Computed values

* single gas-phase pair of neutral As and Cd atoms, energetically lowest electronic state obtained: scalar-relativistic r²SCAN highest occupied orbital energy (2.2 Å apart) -4.50 eV, highest occupied orbital energy (2.4 Å apart) -4.56 eV, highest occupied orbital energy (2.6 Å apart) -4.72 eV
* bare Ru(0001), pinacolborane adsorbed, 1.01 nm² cell: transition-state theory on rev-vdW-DF2//r²SCAN+rVV10 (remark: this method missed its lab check on desorption) Arrhenius activation energy of molecular desorption (250 °C) 0.42 eV, log10 of the rate constant of molecular desorption in s⁻¹ (150 °C) 10.9, log10 of the rate constant of molecular desorption in s⁻¹ (250 °C) 11.9, log10 of the rate constant of molecular desorption in s⁻¹ (350 °C) 12.5, log10 of the rate constant of molecular desorption in s⁻¹ (450 °C) 13.0
* near-interfacial V_O in an amorphous HfO2/In3GaZn2O8 bilayer, both layers amorphous, at a depth of 6.6 Å in amorphous In3GaZn2O8 from interface 2, with 1 Ga, 1 In and 1 Zn nearest neighbors: hybrid DFT (HSE06) (remark: one site in one model; the glass itself may hold the carrier; the defect moves or rebonds away from this site; a nearby site is lower; a lower state of another sort isn't counted; not converged with the cell's size; a lower structure may be missing; this method missed its lab check) transition level above valence band of amorphous In3GaZn2O8 (+2/0) 1.61 eV, transition level below conduction band of amorphous In3GaZn2O8 (+2/0) 0.66 eV, transition level above valence band of amorphous HfO2 (+2/0) 1.83 eV, transition level below conduction band of amorphous HfO2 (+2/0) 3.72 eV
* a free-standing (011) film of 5 cation layers cut from non-polar orthorhombic (Pbcn) Hf0.5Zr0.5O2, indexed on a 4.9 × 5.7 × 5.2 Å cell, Hf and Zr in alternate planes, bare: r²SCAN+rVV10 (remark: not checked against measurements; it may have no barrier to the lower form; only metastable) surface stress along the cell's 4.95 Å edge (positive if tensile) 0.45 N/m, surface stress perpendicular to the cell's 4.95 Å edge (positive if tensile) -0.13 N/m, magnitude of the shear surface stress along the cell's 4.95 Å edge 0.05 N/m
* fluorinated monoclinic HfO2(-111), with 18.3 F per nm², C atom (bonded to H and 2 O) of intact adsorbed HCOOH, coverage 0.76 per nm²: PBEsol ΔSCF on r²SCAN+rVV10 geometries (remark: not checked against measurements; the surface is metastable, as it has a lower form; a bond of the surface opens; less sure, as electrons probably drifted into a level that the hole pulls down) core-level C 1s binding-energy shift (relative to C bonded to H and 2 O in gaseous HCOOH) 0.63 eV
* amorphous InGaZnO4 of low density (5.24 g/cm³), nearest metal to an H on metal at an O vacancy holding one H (charge -1; with two electrons trapped on metals): r²SCAN ΔSCF (remark: not checked against measurements; a learned potential made the glass; without the cell's charged background, about 0.2 eV higher per unit of positive charge; some sites may ionize in a larger cell; some sites include a lasting rearrangement of the glass; most sites are probably less stable than at charge +1) core-level Ga 2p binding-energy shift (relative to its element's mean in the defect-free film, mean over 15 sites where that is Ga) -0.02 eV, core-level Ga 2p binding-energy shift (relative to its element's mean in the defect-free film, lowest of 15 sites where that is Ga) -0.45 eV, core-level Ga 2p binding-energy shift (relative to its element's mean in the defect-free film, highest of 15 sites where that is Ga) 0.53 eV, core-level Ga 2p binding-energy shift (relative to its element's mean in the defect-free film, mean over the 12 sites where it's bonded to 3 O and 1 H) 0.02 eV, core-level Ga 2p binding-energy shift (relative to its element's mean in the defect-free film, mean over the 3 sites where it's bonded to 4 O and 1 H) -0.20 eV
* antiparallel bilayer of GaS sliding from AbbA BaaB to AbbA CbbC stacking, bottom-up stacking notation, uppercase anions: r²SCAN+rVV10 (remark: not checked against measurements; the shear stress is rough) peak interlayer shear stress (out of AbbA BaaB stacking) 311 MPa
* cleavage of the Si-N bond in Si(NH2)2F-NH2 (a Si3N4 model cluster) by aqueous F⁻, 3 additional explicit H₂O, etchant at 1 mol L⁻¹, associative reaction path: ωB97M-V/SMD//B3LYP-D4 (remark: this method missed its lab check; the change with temperature is unreliable; ωB97M-V's Si-N barriers are far below those from measured etch rates) Gibbs energy barrier at 80 °C (largest rise from the reactants or any minimum reached first) 87.5 kJ/mol, log10 of the Eyring rate per bond in s⁻¹ (80 °C, 1 mol/L of etchant) -0.1
* Ce-doped t-ZrO2 (P42/nmc, 6.25% Ce on cation sites), εxx = εyy = -3% referred to the polar phase's (001) plane, this phase's own lowest-energy orientation, one SQS realization, Zr30Ce2O64: DFT (PBEsol) (remark: not checked against measurements) mean optical permittivity 5.73
* amorphous In-Ga-Zn-O (In:Ga:Zn = 2:1:3), O atom (bonded to 1 In and 3 Zn; 3.57 Å from the defect) at an O vacancy (charge +2; the missing O was bonded to 1 In, 1 Ga and 2 Zn; nearest metals Zn at 2.1 Å, Zn at 2.1 Å, In at 2.4 Å, Ga at 2.6 Å and In at 3.0 Å): DFT (r2SCAN) (remark: not checked against measurements; a learned potential made the glass; without the cell's charged background, about 0.2 eV higher per unit of positive charge; with the core hole its sign may differ) initial-state O 1s binding-energy shift (relative to its element's mean in the defect-free film) 0.15 eV, initial-state O 1s binding-energy shift (relative to the same atom without the defect) 0.01 eV
* hexagonal sodium thallide (NaTl) in P6_3/mmc, r²SCAN geometry: r²SCAN with spin–orbit coupling (remark: its Fermi surface is small, so slight doping could change this greatly) product ρλ of resistivity and mean free path (constant mean free path, along a) 179 ×10⁻¹⁶ Ω m², product ρλ of resistivity and mean free path (constant mean free path, along c) 590 ×10⁻¹⁶ Ω m², product ρλ of resistivity and mean free path (constant mean free path, from the conductivity's mean over directions) 233 ×10⁻¹⁶ Ω m²
* amorphous InZnO_x (In/Zn = 1/1), In atom (bonded to 6 O; 2.60 Å from the defect) at interstitial H (charge -1; as a hydroxyl; nearest metals In at 2.6 Å, In at 2.6 Å, Zn at 2.7 Å, In at 2.7 Å and Zn at 2.7 Å): DFT (r2SCAN) (remark: not checked against measurements; a learned potential made the glass; the structure isn't a minimum in HSE06; it may ionize in a larger cell; metals trap two of the electrons, and in HSE06 such forms are almost never as stable as charge +1; includes a lasting rearrangement of the glass; without the cell's charged background, about 0.2 eV higher per unit of positive charge; with the core hole its sign may differ) initial-state In 1s binding-energy shift (relative to its element's mean in the defect-free film) 0.17 eV, initial-state In 1s binding-energy shift (relative to the same atom without the defect) 0.11 eV
* intermediate in the insertion RhCl(CO)2(g) + SiF2(g) → Rh(SiClF2)(CO)2(g), 2S+1 = 1, both reactant-side and product-side bonds present: ωB97X-D3(BJ) entropy at 298 K and 1 bar relative to the separated reactants -174.9 J/(mol K), total Hirshfeld charge on the first reactant's atoms 0.01 e
* monoclinic gallium(III) oxide, lanthanum-for-gallium substitution, at the 4i position with 6 O nearest neighbours at 2.00 Å on average: r²SCAN with HSE06 band edges only stable charge 0.00 e
* tetragonal dihafnium silicide (Hf2Si) in I4/mcm: r²SCAN with spin–orbit coupling + Boltzmann transport (remark: the same calculation in r2SCAN missed its lab check) phonon-limited resistivity at 373 K (along a) 43.7 μΩ cm, phonon-limited resistivity at 373 K (along c) 18.2 μΩ cm, phonon-limited resistivity at 373 K (averaged over directions) 29.8 μΩ cm
* CH3C(CH3)NH adsorbed on W(110): RPBE//rev-vdW-DF2 (remark: the same calculation in rev-vdW-DF2 missed its lab check) adsorption energy (negative if bound) -1.01 eV, formation energy (against CH4(g), NH3(g) and H2(g)) 2.47 eV